crystal & space group & method & remark & energy of formation [eV/atom] \\
\hline
orthorhombic BiSn₂PSe₅ & Cmc2₁ & PET-OMAD-S (machine-learned potential) & - & -0.2 \\
trigonal Re₃S₄Se₂ & P3m1 & r2SCAN+D3(BJ) & - & -0.3 \\
tetragonal Ti₂SnCaO₆ & P4mm & r2SCAN+rVV10 & - & -3.0 \\
tetragonal RuTi₇ & I4/mmm & HSE06 & - & -0.1 \\
orthorhombic ordered TiSTe₀.₅Se₀.₅ & Pmc2₁ & r2SCAN+D3(BJ) & - & -1.3 \\
rhombohedral Mg₂SrAs₂O₈ & R3̄ & r²SCAN & - & -2.4 \\
trigonal B₂NP & P3m1 & rev-vdW-DF2 & - & 0.0 \\
rhombohedral PdSrF₆ & R3̄m & PBEsol & - & -2.3 \\
TaV5C4 & P4/m & r²SCAN & - & -0.4 \\
Zr2VNi4Si4 & Imm2 & MACE-MPA-0 (machine-learned potential) & - & -0.8 \\
rhombohedral BiPbCa₂O₆ & R3 & r²SCAN & - & -2.0 \\
La2Au6Al & P-3m1 & LDA & - & -0.7 \\
tetragonal zirconium nitride iodide (ZrNI) & P4/nmm & MS-B86bl & doubtful: it includes the strain energy of another functional's geometry & -1.3 \\
rhombohedral Cu₂NiBa & R3̄m & r²SCAN & - & 0.0 \\
tetragonal W₈Cu & I4/mmm & PBEsol & - & 0.2 \\
YSbS & P4/nmm & r²SCAN & - & -1.6 \\